Simulation summary

RbTl2ErBr6 [R3, #146] by hybrid DFT (HSE06) (remark: 4f levels left out) -> calculated electronic band gap E_g with SOC included 4.38 eV, calculated minimum direct band gap with spin-orbit coupling 4.48 eV